| compound | symmetry | theory | remark | bulk over shear modulus | longitudinal sound speed [km/s] | transverse sound speed [km/s] | mean sound speed [km/s] | Debye temperature [K] | minimum lattice thermal conductivity [W/(m K)] |
|---|---|---|---|---|---|---|---|---|---|
| Mn2FeSi | #216 | DFT-r2SCAN | metallic, and in good metals electrons carry most of the heat | 1.36 | 6.15 | 3.75 | 4.14 | 549 | 1.5 |
| LaMg2Ni2 | #12 | DFT-r2SCAN | metallic, and in good metals electrons carry most of the heat | 2.43 | 4.34 | 2.23 | 2.50 | 273 | 0.66 |
| Zr3GeCN | #164 | DFT-r2SCAN | metallic, and in good metals electrons carry most of the heat | 1.77 | 6.79 | 3.85 | 4.28 | 517 | 1.3 |
| NiSnF4 | #2 | r2SCAN+U | - | 1.21 | 3.91 | 2.45 | 2.70 | 339 | 0.87 |
| sodalite-type Sr4Al6O12S | - | DFT-r2SCAN | - | 2.73 | 6.57 | 3.26 | 3.66 | 421 | 1.1 |
| TiTaMo | #12 | DFT-r2SCAN | metallic, and in good metals electrons carry most of the heat | 2.58 | 5.17 | 2.61 | 2.93 | 341 | 0.88 |
| SrCaPdPt | #38 | DFT-r2SCAN | metallic, and in good metals electrons carry most of the heat | 2.14 | 3.47 | 1.86 | 2.08 | 212 | 0.47 |
| CaYAuSi3 | Fmmm | DFT-r2SCAN | metallic, and in good metals electrons carry most of the heat | 1.55 | 5.53 | 3.26 | 3.61 | 394 | 0.90 |
| Ba2SnS5 | #14 | r2SCAN+rVV10 | - | 1.82 | 3.88 | 2.19 | 2.43 | 242 | 0.51 |
| rubidium fluorosulfite | #11 | DFT-r2SCAN | - | 1.96 | 3.20 | 1.76 | 1.97 | 219 | 0.52 |
| La9In2Al | #123 | DFT-r2SCAN | metallic, and in good metals electrons carry most of the heat | 1.69 | 3.17 | 1.82 | 2.02 | 189 | 0.37 |
| Bi2ZnS4 | #227 | r2SCAN+rVV10 | - | 2.94 | 4.16 | 2.01 | 2.26 | 231 | 0.54 |